DFT results

According to rev-vdW-DF2, CH2CHCH2 adsorbed on Si-terminated NiSi2(111) precovered with 5.2 CH3 per nm² (1.15 nm² cell) has a shortest interfacial C–Si bond, adsorbate C to surface Si of 1.94 angstrom, a longest C-H bond length in the adsorbate of 1.10 angstrom and a length of the longest C-C bond within the adsorbed species of 1.48 angstrom. According to rev-vdW-DF2, the CH3NCH2 adsorbate on the Co/Si-terminated CoSi(100) slab with a pre-existing Si adlayer of 12.8 atoms nm⁻² (supercell area of 1.17 nm²) has a shortest interfacial C–Si bond, adsorbate C to surface Si of 1.91 angstrom, a shortest interfacial N–Si bond, adsorbate N to surface Si of 1.75 angstrom, a longest C-H bond length in the adsorbate of 1.11 angstrom and a d(C–N) in the adsorbate of 1.45 angstrom.